Q: What does HSE06 on r2SCAN geometries give for InP (space group F-43m) doped with 6.1×10²⁰ cm⁻³ Mg occupying 3.12% of the In sublattice (neutral dopants in a periodic supercell, lattice constants fixed at the undoped r2SCAN+rVV10 values, without SOC) (remark: not checked against measurements)?
A: The distance of EF below the VB edge is 0.178 eV and the distance of the Fermi level below the bottom of the conduction band is 1.601 eV.

Q: What does LAK on r2SCAN geometries give for InAs (space group F-43m) doped with 5.6×10²⁰ cm⁻³ Cd occupying 3.12% of the In sublattice (neutral dopants in a periodic supercell, lattice constants fixed at the undoped r2SCAN+rVV10 values, without SOC) (remark: not checked against measurements)?
A: The valence band maximum minus Fermi energy for the pristine crystal with an equal number of holes in the rigid-band picture is 0.176 eV and the D(EF) for rigid bands of the pure host at matched hole density is 4.9e+21 per eV per cm³.

Task: estimate the LAK on r2SCAN+rVV10 geometries result for 2H-WSe2 (P63/mmc) with Ta on 2% of the W sites (3.2×10²⁰ cm⁻³) (bulk layered crystal, periodic array of neutral dopants, at the undoped r2SCAN+rVV10 lattice, no spin-orbit coupling) (remark: not checked against measurements).
Answer: valence band maximum minus Fermi energy for the pristine crystal with an equal number of holes in the rigid-band picture 0.207 eV and D(EF) for rigid bands of the pure host at matched hole density 2.4e+21 per eV per cm³

Q: What does LAK on r2SCAN geometries give for Si (Fd-3m) with In on 3.12% of the Si sites (1.5×10²¹ cm⁻³) (periodic array of neutral dopants, at the undoped r2SCAN lattice, no spin-orbit coupling) (remark: not checked against measurements)?
A: The distance of EF below the VB edge is 0.329 eV and the distance of the Fermi level below the bottom of the conduction band is 1.235 eV.

Task: estimate the TASK on r2SCAN+rVV10 geometries result for 2H-MoSe2:V (P63/mmc, 12.5% Mo-site substitution, [V] = 2.0×10²¹ cm⁻³) (bulk layered structure, periodically repeated neutral impurities, r2SCAN+rVV10 lattice of the pure host, spin-orbit coupling not included) (remark: not checked against measurements; the sampled k-points may miss some valleys).
Answer: distance of EF below the VB edge (undoped host, equal number of holes, jellium countercharge) 0.479 eV

Q: What does TASK on r2SCAN geometries give for Ge:Al (Fd-3m, 3.12 at.% substitutional, N_Al = 1.4×10²¹ cm⁻³) (periodic neutral impurities, r2SCAN lattice of the undoped host, spin-orbit coupling neglected, conduction band minimum taken at the L point) (remark: not checked against measurements)?
A: The distance of EF below the VB edge is 0.517 eV and the distance of the Fermi level below the bottom of the conduction band is 1.306 eV.

Q: What does HSE06 on r2SCAN geometries give for InAs (F-43m) with C on 3.12% of the As sites (5.6×10²⁰ cm⁻³) (periodic array of neutral dopants, at the undoped r2SCAN+rVV10 lattice, no spin-orbit coupling) (remark: not checked against measurements)?
A: The distance of EF below the VB edge (undoped host, equal number of holes, jellium countercharge) is 0.193 eV.

Q: What does TASK on r2SCAN geometries give for GaAs (F-43m) with Ge on 6.25% of the As sites (1.4×10²¹ cm⁻³) (periodic array of neutral dopants, at the undoped r2SCAN lattice, no spin-orbit coupling) (remark: not checked against measurements)?
A: The distance of EF below the VB edge is 0.326 eV and the distance of the Fermi level below the bottom of the conduction band is 1.801 eV.

Q: What does HSE06 on r2SCAN geometries give for the F-43m phase of GaAs with Mg-for-Ga substitution at 6.25% of the Ga positions (doping level 1.4×10²¹ cm⁻³) (periodic dopants in the neutral charge state, lattice vectors of the r2SCAN-relaxed undoped host, spin-orbit effects omitted) (remark: not checked against measurements)?
A: The distance of EF below the VB edge (undoped host, equal number of holes, jellium countercharge) is 0.358 eV.

Task: estimate the HSE06 on r2SCAN+rVV10 geometries result for 2H-MoSe2:Ta (P63/mmc, 12.5% Mo-site substitution, [Ta] = 2.0×10²¹ cm⁻³) (bulk layered structure, periodically repeated neutral impurities, r2SCAN+rVV10 lattice of the pure host, spin-orbit coupling not included) (remark: not checked against measurements).
Answer: valence band maximum minus Fermi energy for the pristine crystal with an equal number of holes in the rigid-band picture 0.461 eV and D(EF) for rigid bands of the pure host at matched hole density 1.3e+22 per eV per cm³

Q: What does TASK on r2SCAN geometries give for InAs (space group F-43m) doped with 6.6×10²⁰ cm⁻³ Si occupying 3.7% of the As sublattice (neutral dopants in a periodic supercell, lattice constants fixed at the undoped r2SCAN+rVV10 values, without SOC) (remark: not checked against measurements)?
A: The valence band maximum minus Fermi energy for the pristine crystal with an equal number of holes in the rigid-band picture is 0.210 eV and the D(EF) for rigid bands of the pure host at matched hole density is 4.9e+21 per eV per cm³.

Task: estimate the HSE06 on r2SCAN geometries result for cubic SiC (3C, F-43m) with 6.25% of the silicon atoms replaced by gallium (3.0×10²¹ cm⁻³) (periodic dopants in the neutral charge state, lattice vectors of the r2SCAN-relaxed undoped host, spin-orbit effects omitted) (remark: not checked against measurements).
Answer: distance of EF below the VB edge 0.232 eV and distance of the Fermi level below the bottom of the conduction band 2.365 eV